Computed values

GGA-PBEsol run on In3NP2 (Imm2) finished: ΔEf = -0.1 eV per atom
PET-OMat-S (machine-learned potential) run on HfVAl (P4/nmm) finished: ΔEf = -0.2 eV per atom